Simulation summary

Task: estimate the binary-encounter-Bethe (BEB) theory on Hartree-Fock orbitals with an ωB97M-V threshold result for gaseous SnH2(vinyl) (name: dihydrido(vinyl)tin) (remark: this method missed its lab check).
Answer: σ_max (total electron-impact ionization) 9.90 Å²

Q: What does binary-encounter-Bethe (BEB) theory on G0W0 levels//ωB97X-D3(BJ) give for gaseous GaH3(PH3) (name: trihydrido(phosphine)gallium) (remark: this method missed its lab check)?
A: The σ_max (total electron-impact ionization) is 9.51 Å².